Calculated properties

Q: What does r2SCAN give for Ba2Zr7O16 [R-3]?
A: The static permittivity is 22.2.

Task: estimate the r²SCAN and r²SCAN+rVV10 result for LiAuI4 [P21/c].
Answer: static permittivity 11.6

Q: What does r2SCAN give for RbGaH2 [Pnma]?
A: The static permittivity is 7.8.

Q: What does r2SCAN give for barium pyroborate [P1̄, triclinic]?
A: The static permittivity is 9.2.

Task: estimate the r2SCAN result for AlTaO4 [C2/m].
Answer: static permittivity 11.1

Q: What does r2SCAN give for Ba2SrHf2O7 [I4/mmm]?
A: The static permittivity is 76.5.

Task: estimate the r2SCAN result for sodium hexathiohypodiphosphate [C2/m, monoclinic].
Answer: static permittivity 6.6

Task: estimate the r²SCAN and r²SCAN+rVV10 result for SbF₄ [P2₁/c, monoclinic].
Answer: static permittivity 15.2

Q: What does r2SCAN give for CaNaP₃O₉ [P1̄, triclinic]?
A: The static permittivity is 6.1.
In the lab, CaNaP3O9 (phase not stated) shows a static permittivity of 8 (at 1 kHz, crystalline fiber).

Task: estimate the r2SCAN result for Ag5BiF8 [I-4].
Answer: static permittivity 17.1

Task: estimate the r²SCAN and r²SCAN+rVV10 result for Ho₂Cs₃Br₉ [R3̄c, rhombohedral].
Answer: static permittivity 6.8

Q: What does r²SCAN+U and HSE06 give for FeAlTiO5 [Cmc21]?
A: The static permittivity is 15.6.